Computed values

vdW-DF run on SnPb2GeF8 (P4mm, No. 99) (remark: doubtful: it includes the strain energy of another functional's geometry) finished: formation enthalpy = -2.39 eV per atom
PBE+D3(BJ) run on YCl (R-3m) finished: formation enthalpy = -1.56 eV per atom
DFT-PBE run on Al4Ir3 (C2/m, No. 12) (remark: doubtful: the cell's symmetry or starting geometry may have kept it from a lower structure) finished: formation enthalpy = -0.48 eV per atom
MACE-MPA-0+D3(BJ) (machine-learned potential) run on K3Cl2Br (P-6m2, No. 187), P-6m2 atomic arrangement with 19% mixed pairs finished: formation enthalpy = -2.09 eV per atom
DFT-PBE run on VBiBa2O6 (P4/mmm, No. 123) (remark: doubtful: it includes the strain energy of another functional's geometry) finished: formation enthalpy = -2.24 eV per atom
SevenNet-0 (machine-learned potential) run on LuOCl (lutetium oxychloride) (P4/nmm, No. 129) finished: formation enthalpy = -3.13 eV per atom; vs experimental value: LuOCl (phase not stated): formation enthalpy -227 kcal/mol (298 K)
DFT-PBE run on ScInN2 (Pna21, No. 33) finished: formation enthalpy = -0.98 eV per atom
SevenNet-l3i5 (machine-learned potential) run on GaSc4N5 (I4/mmm, No. 139) finished: formation enthalpy = -1.56 eV per atom
DFT-PBEsol run on InAs (indium arsenide) (P63/mmc, No. 194) finished: formation enthalpy = -0.02 eV per atom; vs experimental value: InAs (ZnS type, F-43m): formation enthalpy -57.7 kJ/mol, or -0.299 eV/atom (298 K)
PET-OMAD-S (machine-learned potential) run on AlBAs2 (Amm2, No. 38) (remark: doubtful: it includes the strain energy of another functional's geometry) finished: formation enthalpy = 0.46 eV per atom
rSCAN run on SnNbCaPbO6 (F-43m, No. 216) (remark: doubtful: it includes the strain energy of another functional's geometry) finished: formation enthalpy = -2.20 eV per atom
PET-OMAD-S (machine-learned potential) run on Zr2RuN3 (P-3m1, No. 164) finished: formation enthalpy = -1.23 eV per atom
DFT-r2SCAN run on NbFeSb (F-43m) finished: formation enthalpy = -0.27 eV per atom
PET-OMat-S (machine-learned potential) run on NiCoB (Ima2, No. 46) finished: formation enthalpy = -0.24 eV per atom
DFT (LDA) run on Cd2SSe (P-4m2) finished: formation enthalpy = -0.59 eV per atom
SCAN run on CdSc3C (Pm-3m, No. 221) finished: formation enthalpy = -0.63 eV per atom
DFT-PBE run on B3P2Sb (P3m1, No. 156) finished: formation enthalpy = -0.01 eV per atom
MS2 run on BaCaCu4O4 (I-4m2) (remark: doubtful: it includes the strain energy of another functional's geometry) finished: formation enthalpy = -1.38 eV per atom
SCAN run on SiC (P63/mmc) (remark: doubtful: it includes the strain energy of another functional's geometry) finished: formation enthalpy = 0.51 eV per atom; vs experimental value: SiC (cubic, beta, F-43m): formation enthalpy -65.3 kJ/mol (298.15 K)
PET-OMAD-S (machine-learned potential) run on Zn3Cd2Se2Te3 (R3m, No. 160) finished: formation enthalpy = -0.45 eV per atom
DFT-PBE run on Nb3Hf3CN5 (P3m1, No. 156) finished: formation enthalpy = -1.31 eV per atom
DFT-PBE run on Zn3CdSe4 (P3m1, No. 156) finished: formation enthalpy = -0.62 eV per atom
DFT-r2SCAN run on GaIn2ScO6 (R3, No. 146) (remark: doubtful: it includes the strain energy of another functional's geometry) finished: formation enthalpy = -2.36 eV per atom
PBE+U run on V2BiK3O8 (P-3m1, No. 164) finished: formation enthalpy = -2.29 eV per atom